DFT results

WSTe in P6_3mc, ordering with P3m1 symmetry, 40% of pairs unlike / optB88-vdW (remark: doubtful: it includes the strain energy of another functional's geometry) / energy relative to the P-3m1 order with 10% unlike pairs: -18.00 meV/atom